DFT results

compound & system & theory & remark & molecular ΔE_ads (negative for binding) [eV] \\
\hline
amorphous SiO2 with 4.1×10¹⁴ OH/cm² & tetrakis(tert-butoxo)hafnium adsorbed on a full inhibitor layer of trimethoxy(propyl)silane (bound by Si(nPr)(OMe)3 + H* → SiC5H13O2* + CH4O; 2.8 per nm²), A = 1.45 nm² per cell & HSE06-D3(BJ)//r2SCAN+rVV10 & not checked against measurements; one patch of a glass that a learned potential made; the slab has a lower form & -0.88 \\
amorphous Si3N4 with 4.3 NH2 and 4.3 NH per nm² & bis(ethylcyclopentadienyl)ruthenium adsorbed on a full inhibitor layer of butanal (bound by butanal → C4H8O*; 0.9 per nm²), 1.16 nm² cell & ωB97M-V//r2SCAN+rVV10 & not checked against measurements; one patch of a glass that a learned potential made; the slab has a lower form & -1.20 \\
clean W(110) & MoF6 adsorbed on a full inhibitor layer of pyridine (bound by pyridine → C5H4N* + ½ H2; 4.7 per nm²), A = 1.48 nm² per cell & r2SCAN+rVV10 & not checked against measurements; the adsorbed precursor is ionized, so this holds only at about one per cell & -2.16 \\